Computed values

DFT-LDA predicts that the (100) surface of HfZrO4 (space group Pmmn) (5.3 Å film) has a calculated smallest direct gap of 2.453 eV.

DFT-LDA predicts that C7GeSi7Sn (space group R3m) has an energy of formation of 0.2 eV per atom.

r²SCAN+rVV10 gives a sheet of ZrTiN2I2 (space group Pmm2) (2 layers) (remark: doubtful) an electron affinity of 5.0 eV.

HSE06@PBE gives the (110) surface of zinc-blende SiGe (space group F-43m) (3.9 Å film, hydrogen-capped) a calculated band gap of 2.9 eV. Experimentally, Si0.5Ge0.5 (alloy, amorphous) has an optical gap of 1.43 eV (film, hydrogenated a-Si,Ge:H, about 50 at.% Ge, magnetron sputtered, Tauc plot).

r²SCAN+SOC gives the BiHfPd(110) surface (space group I4mm) (d_slab = 14.3 Å) a work function of 3.9 eV.

DFT-LDA predicts that a two-dimensional (2D) nanosheet of rhombohedral bismuth selenide (3-layer-thick film) has an electron affinity of 5.5 eV.

DFT (PBE) predicts that the (100) surface plane of HgTe (mercury telluride) (space group I-4m2) (d_slab = 5.9 Å) has a work function of 4.9 eV. As measured, HgTe (F-43m) has a work function of 5.9 eV.

DFT (PBE) gives CdMgSSe (space group Pmm2) a lattice constant a of 4.210 Å, a lattice constant b of 4.228 Å, a lattice constant c of 5.919 Å, a density of 3.905 g/cm³, a mean distance to the nearest neighbour of 2.534 Å and a mean distance from Mg to its 4 nearest neighbours of 2.533 Å.

DFT-LDA predicts that NbSSe3W (space group Cm) (remark: doubtful) has a density of states within about 0.4 eV of the Fermi level of 0.481 states/eV per atom.

DFT (PBEsol) gives AlGa5NP5 (space group Cm) an energy of formation of -0.4 eV per atom.

DFT-LDA gives neutral Se_Sb (site 1 of 2) in a sheet of GeSb2SeTe3 (28-atom supercell, referenced to the pure elements) (remark: doubtful: it includes the strain energy of another functional's geometry) a defect formation energy of 1.0 eV.

r2SCAN meta-GGA gives BiLaOSe2 (space group P4/nmm) (remark: doubtful: it includes the strain energy of another functional's geometry) an energy of formation of -1.9 eV per atom.

DFT (PBEsol) predicts that AuBr3Rb (space group C2/m) has a density of 5.358 g/cm³, a mean distance to the nearest neighbour of 2.665 Å, a lattice constant a of 12.71 Å, a lattice constant b of 7.343 Å, a lattice constant c of 7.966 Å and a β of the conventional cell of 119.5 °.

DFT (PBE) predicts that ordered Ga1.5Al0.5O3 (space group Cm) has a volume of 11 Å³ per atom.

r2SCAN meta-GGA gives B2 AgSc a density of states within about 0.4 eV of the Fermi level of 0.842 states/eV per atom.

DFT-LDA gives a two-dimensional (2D) nanosheet of Br8Ta3 a work function of 4.1 eV.

DFT (PBEsol) predicts that the (11-20) surface of VCoNiSi3 (space group R3m) (5.7 Å film) has a mean distance to the nearest neighbour of 2.267 Å, a distance between the film's outermost nuclei of 3.885 Å and a shortest distance between two atoms of 2.230 Å.

DFT (PBEsol) predicts that a neutral Pb-on-Sb antisite in PbSb2O3S3 (space group Cm) (27-atom cell) has a calculated widest gap near the Fermi level of 1.325 eV and a calculated gap between filled and empty levels of 0.000 eV.

r2SCAN meta-GGA gives Al2Cu2Pt (space group C2/m) an energy of formation of -0.5 eV per atom.

PBE+D3 gives lautite (AsCuS) a calculated band gap of 0.0 eV.

MACE-MPA-0+D3(BJ) (machine-learned potential) gives the HfO4Sn(010) surface (space group Cmmm) (d_slab = 13.6 Å) a surface energy of 1.3 J/m².

DFT-LDA gives the (010) surface of BiSb3Se2Te4 (space group Cm) (4.2 Å film) (remark: doubtful: it includes the strain energy of another functional's geometry) a surface energy of 0.3 J/m².

PBE+D3(BJ) gives a two-dimensional (2D) nanosheet of AgCuI2 (space group P2_1/m) (1 ML) an energy of formation of -0.2 eV per atom.

DFT (PBEsol) predicts that Mg_Al (site 1 of 3) in ordered Ga0.5Al0.5Sb (space group P3m1) (sublattice concentration 1/12) has a lattice constant a of 4.343 Å, a lattice constant c of 21.29 Å, a mean distance from the doped site to its 4 nearest neighbours of 2.733 Å and a change in volume per atom of 0.500 %.

DFT-LDA predicts that a two-dimensional (2D) nanosheet of CO2V2 (space group I-4m2) (3-layer-thick film) has a work function of 5.6 eV.

MACE-MPA-0 (machine-learned potential) predicts that Ag2Ni (space group Fmmm) has a volume of 16 Å³ per atom.

PET-OMAD-S (machine-learned potential) gives AlBN2 (space group P3m1) a volume of 8 Å³ per atom.

DFT (PBEsol) gives the NiRu2(11-20) surface (space group P-3m1) (d_slab = 6.6 Å) a density of states within about 0.2 eV of the Fermi level of 1.410 states/eV per atom.

DFT (PBEsol) gives the CsCl-type cobalt monosilicide(110) surface (d_slab = 9.7 Å) a work function of 4.9 eV. As measured, CoSi (P213) has a work function of 4.87 eV (polycrystal).

MACE-MPA-0 (machine-learned potential) gives neutral V_Mg in spinel MgO4Rh2 (28-atom supercell, referenced to the pure elements) a defect formation energy of 4.5 eV.

PET-MAD-S 1.6 (machine-learned potential) predicts that Cd3HgTe4 (space group P-43m) has a bulk modulus of 38 GPa.

DFT (PBE) gives C15 Zn2Zr (remark: doubtful) a density of states within about 0.4 eV of the Fermi level of 0.946 states/eV per atom.